Crystal & Symmetry & Theory & Remark & Density of states within about 0.2 eV of the Fermi level [states/eV per atom] \\
\hline
SiS & Cmc21 & DFT (LDA) & doubtful: the result may owe much to the strain of another method's geometry & 0.032 \\